Simulation summary

## gas-phase reaction Ga(NMe2)2(OiPr) → Ga(NMe2)(OiPr) + NMe2
PBE0-D3(BJ) results
R(Ga-N_LG) in the reactant, LG = leaving group: 1.810 angstrom
total WMBO to the leaving ligand: 0.92
relaxed force constant of the bond that breaks: 368 N/m
net Bader charge on the leaving group in the reactant: -0.54 e
electronic dissociation energy with fragments kept at their geometries in the reactant: 303 kJ mol⁻¹

## gas-phase reaction GaCl2(NHMe) → GaCl2 + NHMe
PBE0-D3(BJ) results
R(Ga-N_LG) in the reactant, LG = leaving group: 1.781 angstrom
total WMBO to the leaving ligand: 1.02
relaxed force constant of the bond that breaks: 423 N/m
net Bader charge on the leaving group in the reactant: -0.47 e
electronic dissociation energy with fragments kept at their geometries in the reactant: 338 kJ mol⁻¹